Calculations on Sn₂CuPdBa [I-4m2, #119] with DFT (r2SCAN) yield an interband ε_2 at 3 eV of 8.5 and an interband ε_2 at 5 eV of 6.7.
With DFT (r2SCAN), we obtain for Al₄GaPd₃Ca₂ [P-4m2, #115] a Pd 4d orbital occupancy per atom of 9.4, a centroid of the occupied Pd 4d PDOS (E_F = 0) of -3.72 eV, a Ga 4s orbital occupancy per atom of 1.1, a centroid of the occupied Ga 4s PDOS (E_F = 0) of -6.88 eV, a Ga 4p orbital occupancy per atom of 2.6 and a centroid of the occupied Ga 4p PDOS (E_F = 0) of -3.22 eV.
Calculations on MnYGe [Pnma, #62] with DFT (r2SCAN) yield an interband ε_2 at 0.5 eV of 33, an interband ε_2 at 0.75 eV of 25, an interband ε_2 at 1 eV of 24, an interband ε_2 at 1.25 eV of 21, an interband ε_2 at 1.5 eV of 19 and an interband ε_2 at 2 eV of 18.
Calculations on Ga₂Ir₂NiMnTi₂ [P-4m2, #115] with DFT (r2SCAN) yield a magnetization of 0.27 T and a spin polarization P at the Fermi energy of 0.0 %.
Calculations on MnCsP₂S₇ [C2, #5] with r²SCAN+rVV10 yield a Cs 5p orbital occupancy per atom of 6.0, a centroid of the occupied Cs 5p PDOS (E_F = 0) of -8.12 eV, a Mn 3d orbital occupancy per atom of 5.3, a centroid of the occupied Mn 3d PDOS (E_F = 0) of -3.40 eV, a P 3p orbital occupancy per atom of 2.8 and a S 3p orbital occupancy per atom of 4.6.
With r²SCAN+rVV10, we obtain for Li₂CsSbI₆ [R-3, #148] a first-neighbor distance r(Li–I) of 2.97 Å, a first-neighbor distance r(Sb–I) of 3.02 Å and a first-neighbor distance r(Cs–I) of 3.81 Å.
Calculations on V₃N₂ [R-3c, #167] with DFT (r2SCAN) yield a real permittivity ε′ at 633 nm of -1.7 and an ε_2 at 633 nm of 26.
With DFT (r2SCAN), we obtain for CuRb₂F₄ [Cmce, #64] a net magnetic moment μ of 0.14 μB/atom.